Computed values

DFT-LDA gives VCuAs (P4/nmm) an electronic DOS in a window of about ±0.4 eV centered on the Fermi energy of 0.592 states/eV per atom. N12 predicts that kotulskite (PdTe) (P63/mmc) (+0.5% biaxial strain in the (0001) plane) has a frequency of the lowest Γ-point optical mode (negative values denote imaginary frequencies) of 74.19 1/cm.